DFT results

Task: estimate the r²SCAN on HSE06 geometries result for a magnesium–vacancy defect pair (Mg_Hf–V_O) in m-hafnium oxide (charge -1, spin 1/2, on the O site with 3 Hf at a mean 2.08 Å, about C1 symmetry, nucleus: O with 2 Hf at 1.99 to 2.01 Å and 1 Mg at 2.11 Å, 3.63 Å from the atom with the most spin).
Answer: ¹⁷O nuclear quadrupole coupling e²Qq/h 1.08 MHz and Voronoi spin population of the atom 0.031 electrons

Q: What does r²SCAN on HSE06 geometries give for a carbon–copper defect pair (C_Si–Cu_i) in α-quartz silica (charge +2, spin 1/2, about C1 symmetry, nucleus: O with 2 Si at 1.67 to 1.68 Å and 1 Cu at 1.94 Å, 1.94 Å from the atom with the most spin)?
A: The ¹⁷O nuclear quadrupole coupling e²Qq/h is 4.99 MHz and the Voronoi spin population of the atom is 0.025 electrons.

Q: What does r²SCAN on HSE06 geometries give for Sn on Al's site in alpha-Al2O3 in R-3c (charge 0, spin 1/2, about C3 symmetry, nucleus: O with 3 Al at 1.82 to 1.93 Å and 1 Sn at 2.07 Å, 2.07 Å from the atom with the most spin, mean of 3 alike) (remark: this charge is never the stable one)?
A: The ¹⁷O nuclear quadrupole coupling e²Qq/h is 2.00 MHz and the Voronoi spin population of the atom is 0.134 electrons.